At the PET-MAD (a learned potential) level, a Σ5(310) grain boundary in molybdenum with carbon segregated to interstitial site 3 shows a segregation energy normalised per defect of -2.15 eV and a GB expansion eGB of 0.377 Å.